Computed values

Formula  System  Functional  Closest Zn-Al separation at the solute atom [Å]  Closest Zn-Ir separation at the solute atom [Å]  Bader charge of solute Zn [e]  V_Vor(Zn solute) [Å³]
Zn substituting for Al at the Σ3 (112)[1-10] symmetric tilt grain boundary in IrAl with the CsCl structure  optimal segregation site, A = 0.88 nm² per solute atom  DFT (r2SCAN)  2.57  2.60  0.47  14.2